First-principles data

crystal	space group	theory	density ρ [g/cm^3]	mean nearest-neighbour (NN) spacing [Å]	a [Å]	b-axis lattice constant [Å]	lattice parameter c [Å]	β angle of the conventional unit cell [degrees]
CdHgZnSe3	Cm	DFT-r2SCAN	6.331	2.524	14.05	4.219	6.024	115.3